Computed values

Calculations on C15 HfW2 (Fd-3m, #227) with r2SCAN+rVV10, from the Fermi surface yield a directionally averaged Drude plasma energy of 4.71 eV.
With r2SCAN, from the Fermi surface, we obtain for Ti2MnB2 (P4/mbm) a directionally averaged Drude plasma energy of 3.31 eV.
With r2SCAN, from the Fermi surface, we obtain for NaTc3As2 (P6/mmm, #191) a directionally averaged Drude plasma energy of 3.08 eV.
With r2SCAN, from the Fermi surface, we obtain for YPdGa (Pnma) a directionally averaged Drude plasma energy of 3.78 eV.
Calculations on Sr2CoO4 (I4/mmm, #139) with r2SCAN, from the Fermi surface yield a directionally averaged Drude plasma energy of 2.81 eV.
Calculations on BaMg2Ge2 (I4/mmm, #139) with r2SCAN, from the Fermi surface yield a directionally averaged Drude plasma energy of 1.94 eV.
With r2SCAN, from the Fermi surface, we obtain for Ge3Te4 (R-3m) a directionally averaged Drude plasma energy of 4.30 eV.
With r2SCAN, from the Fermi surface, we obtain for MgIn5S8 (R-3m, #166) a directionally averaged Drude plasma energy of 2.88 eV.
Calculations on 413 MAX phase AlTi4N3 with r2SCAN, from the Fermi surface yield a directionally averaged Drude plasma energy of 1.71 eV.
With r2SCAN, from the Fermi surface, we obtain for MgAlSn (I4/mmm) a directionally averaged Drude plasma energy of 7.19 eV.
Calculations on Sc2RuCu (P4/mmm, #123) with r2SCAN, from the Fermi surface yield a directionally averaged Drude plasma energy of 5.16 eV.
Calculations on Ta2B (I4/mcm) with r2SCAN, from the Fermi surface yield a directionally averaged Drude plasma energy of 4.60 eV.
Calculations on CsCu4Se3 (P4/mmm, #123) with r2SCAN, from the Fermi surface yield a directionally averaged Drude plasma energy of 2.10 eV.
Calculations on TaGa2 (Pnma, #62) with r2SCAN, from the Fermi surface yield a directionally averaged Drude plasma energy of 3.19 eV.
With r2SCAN+rVV10, from the Fermi surface, we obtain for Y4As3 (R-3m, #166) a directionally averaged Drude plasma energy of 2.24 eV.
With r2SCAN+rVV10, from the Fermi surface, we obtain for Pd3Tl2S2 (R-3m, #166) a directionally averaged Drude plasma energy of 2.89 eV.
With r2SCAN, from the Fermi surface, we obtain for Y4GeTe3 (Cmmm) a directionally averaged Drude plasma energy of 3.37 eV.
Calculations on MoCr2 (Fd-3m, #227) with r2SCAN+rVV10, from the Fermi surface yield a directionally averaged Drude plasma energy of 3.45 eV.
Calculations on Ni5ZnAl2 (Cmmm, #65) with r2SCAN, from the Fermi surface yield a directionally averaged Drude plasma energy of 3.23 eV.
With r2SCAN, from the Fermi surface, we obtain for Ti4Ir3 (P-1) a directionally averaged Drude plasma energy of 2.58 eV.
Calculations on Tl5Hg2Te5 (C2/m, #12) with r2SCAN+rVV10, from the Fermi surface yield a directionally averaged Drude plasma energy of 2.23 eV.
Calculations on Y3Ag (Pnma) with r2SCAN, from the Fermi surface yield a directionally averaged Drude plasma energy of 1.22 eV.
Calculations on HfTaNi6 (P-6m2, #187) with r2SCAN, from the Fermi surface yield a directionally averaged Drude plasma energy of 3.15 eV.
Calculations on Nb4Ru (R-3m, #166) with r2SCAN, from the Fermi surface yield a directionally averaged Drude plasma energy of 5.84 eV.
With r2SCAN, from the Fermi surface, we obtain for Li8SrAl4 (I4/mmm, #139) a directionally averaged Drude plasma energy of 4.38 eV.
Calculations on SrPdAl4 (Pmma) with r2SCAN, from the Fermi surface yield a directionally averaged Drude plasma energy of 3.27 eV.
Calculations on Hf4Os5Al (P4/mmm, #123) with r2SCAN, from the Fermi surface yield a directionally averaged Drude plasma energy of 4.30 eV.
With r2SCAN, from the Fermi surface, we obtain for CaCu4In (F-43m, #216) a directionally averaged Drude plasma energy of 5.19 eV.
With r2SCAN, from the Fermi surface, we obtain for thiospinel Ni2CoS4 (Fd-3m) a directionally averaged Drude plasma energy of 2.69 eV.
Calculations on Mn3FeCo4 (P4/mmm, #123) with r2SCAN, from the Fermi surface yield a directionally averaged Drude plasma energy of 4.02 eV.
Calculations on HfTa3C2 (P3m1, #156) with r2SCAN, from the Fermi surface yield a directionally averaged Drude plasma energy of 3.46 eV.
With r2SCAN, from the Fermi surface, we obtain for W2Si (Fddd) a directionally averaged Drude plasma energy of 3.32 eV.